Q: What does r²SCAN give for SSiY2 (space group Cmcm, no. 63)?
A: The shear modulus is 60 GPa and the Young's modulus E is 149 GPa.

Task: estimate the r²SCAN result for Mn4Co3 (space group R-3).
Answer: shear modulus 105 GPa and Young's modulus E 260 GPa

Task: estimate the r2SCAN+rVV10 result for chalcopyrite CuInTe2.
Answer: shear modulus 22 GPa and Young's modulus E 57 GPa
As measured, it has a Young's modulus of 64 GPa (chalcopyrite, ultrasound).

Q: What does r²SCAN give for Mn2CoGa (space group Imm2)?
A: The shear modulus is 77 GPa and the Young's modulus E is 190 GPa.

Q: What does r²SCAN give for MnO36Zn35 (space group P3m1, no. 156)?
A: The shear modulus is 41 GPa and the Young's modulus E is 113 GPa.

Q: What does r²SCAN give for Ge4Hf4Ni (space group C2/m, no. 12)?
A: The shear modulus is 85 GPa and the Young's modulus E is 215 GPa.

Task: estimate the r²SCAN result for Ge2In2O7 (space group Fd-3m, no. 227).
Answer: shear modulus 98 GPa and Young's modulus E 257 GPa

Task: estimate the r2SCAN+rVV10 result for GaInTe (space group P21/m, no. 11).
Answer: shear modulus 17 GPa and Young's modulus E 44 GPa

Q: What does r2SCAN+rVV10 give for CuIn2NaTe4 (space group I-4, no. 82)?
A: The shear modulus is 10 GPa and the Young's modulus E is 28 GPa.

Q: What does r2SCAN+rVV10 give for Cd8Hg3OsTe12 (space group P1, no. 1)?
A: The shear modulus is 12 GPa and the Young's modulus E is 33 GPa.

Task: estimate the r²SCAN result for GaTiSbO6 (space group P42nm).
Answer: shear modulus 113 GPa and Young's modulus E 291 GPa

Q: What does r2SCAN+rVV10 give for Mg2SeS (space group P3m1)?
A: The shear modulus is 18 GPa and the Young's modulus E is 49 GPa.

Task: estimate the GGA-PBEsol result for BiSc3Te2 (space group Immm, no. 71).
Answer: shear modulus 34 GPa and Young's modulus E 88 GPa

Q: What does r²SCAN give for OPbY2 (space group P4/nmm, no. 129)?
A: The shear modulus is 45 GPa and the Young's modulus E is 114 GPa.

Task: estimate the r2SCAN+D4 result for AgBiS2 (space group R-3m).
Answer: shear modulus 21 GPa and Young's modulus E 56 GPa

Q: What does r2SCAN+rVV10 give for AlHf3N4 (space group Pm-3m, no. 221)?
A: The shear modulus is 144 GPa and the Young's modulus E is 366 GPa.

Q: What does r²SCAN give for Au3GaU2 (space group C2/c, no. 15)?
A: The shear modulus is 33 GPa and the Young's modulus E is 88 GPa.

Q: What does r2SCAN+rVV10 give for Hf3Si (space group P42/n)?
A: The shear modulus is 74 GPa and the Young's modulus E is 189 GPa.

Task: estimate the r2SCAN+rVV10 result for orthorhombic IrSi.
Answer: shear modulus 100 GPa and Young's modulus E 264 GPa

Q: What does r2SCAN+rVV10 give for chalcopyrite ZnGeSb2 (space group I-42d)?
A: The shear modulus is 32 GPa and the Young's modulus E is 81 GPa.

Task: estimate the r2SCAN+rVV10 result for Ca3HgPt8 (space group R3m, no. 160).
Answer: shear modulus 68 GPa and Young's modulus E 180 GPa

Q: What does r²SCAN give for Au2CaCd5 (space group Immm, no. 71)?
A: The shear modulus is 18 GPa and the Young's modulus E is 50 GPa.

Q: What does r²SCAN give for BiScO2 (space group P63/mmc)?
A: The shear modulus is 46 GPa and the Young's modulus E is 124 GPa.

Q: What does r²SCAN give for NiRh3Sr2 (space group R-3m, no. 166)?
A: The shear modulus is 38 GPa and the Young's modulus E is 102 GPa.

Task: estimate the r²SCAN result for Ru3Pt (space group Pm-3m).
Answer: shear modulus 203 GPa and Young's modulus E 504 GPa

Task: estimate the r²SCAN result for Ni3RuV4Zr4 (space group Amm2, no. 38).
Answer: shear modulus 55 GPa and Young's modulus E 147 GPa

Task: estimate the r²SCAN result for O2Pr2S (space group P-3m1, no. 164).
Answer: shear modulus 58 GPa and Young's modulus E 147 GPa

Task: estimate the r²SCAN result for AgIn3Sr2 (space group Cm, no. 8).
Answer: shear modulus 24 GPa and Young's modulus E 61 GPa

Task: estimate the r²SCAN result for Tb4HgS2 (space group Cmcm).
Answer: shear modulus 36 GPa and Young's modulus E 95 GPa

Q: What does r2SCAN+rVV10 give for Ag4K3Te4 (space group I-43m, no. 217)?
A: The shear modulus is 9 GPa and the Young's modulus E is 25 GPa.

Q: What does r²SCAN give for La12Ni23Rh36Be (space group P-6m2)?
A: The shear modulus is 71 GPa and the Young's modulus E is 189 GPa.

Q: What does r²SCAN give for Hg3Zr5 (space group P4/mmm, no. 123)?
A: The shear modulus is 34 GPa and the Young's modulus E is 92 GPa.